According to PET-OMat-S (machine-learned potential), AlInZn3O6 [R3m] has a volume of 12.4 Å3/atom.

At the PBE+D3 level, Zn5PbS6 [P3m1] (same cell size and shape as CdZn5S6) shows a theoretical direct gap Eg,dir of 1.377 eV.